DFT results

Q: What does harmonic transition-state theory on optB88-vdW//rev-vdW-DF2 give for the reaction Rh(C2H4)2(Cp)* → Rh(cyclo[CCHCHCHCH])(C2H4)2* + H* on Rh(211) precovered with 11.2 H per nm² (1.78 nm² cell) (remark: the same calculation in rev-vdW-DF2 missed its lab check on clean surfaces' barriers; an adsorbate's ring lies on the surface, and has nearly left its metal; an adsorbed state may be short-lived; may be too fast, as any rise to the separated fragments isn't counted)?
A: The log10 k_fwd (s⁻¹) at 200 °C is 5.9, the log10 k_fwd (s⁻¹) at 300 °C is 7.1 and the log10 k_fwd (s⁻¹) at 400 °C is 8.0.

Q: What does harmonic transition-state theory on r²SCAN+rVV10//rev-vdW-DF2 give for the reaction MoO2(acac)2* → MoO2(acac)* + acac* on Mo(111) (acac: acetylacetonate) (remark: the same calculation in rev-vdW-DF2 missed its lab check on barriers; no saddle, as the path falls straight to the products)?
A: The log10 k_fwd (s⁻¹) at 200 °C is 10.3, the log10 k_fwd (s⁻¹) at 300 °C is 10.8 and the log10 k_fwd (s⁻¹) at 400 °C is 11.1.